{"formula": "sodium vanadium selenide (NaV5Se8)", "sg": "Cm", "xc": "DFT-r2SCAN", "closest V–Se contact distance [Å]": 2.40, "closest Na–Se contact distance [Å]": 3.14}